Calculated properties

| formula | symmetry | theory | remark | formation energy [eV atom⁻¹] |
|---|---|---|---|---|
| LiTiPtIn | F-43m | DFT-PBEsol | - | -0.7 |
| triclinic SnHgCuNaSSe3 | P1 | PET-MAD-S 1.6 (machine-learned potential) | - | -0.5 |
| rhombohedral Cu3Sr2Ge | R-3m | vdW-DF-cx | doubtful: it includes the strain energy of another functional's geometry | -0.1 |
| CdHg3Te4 | P-4m2 | N12 | - | -0.2 |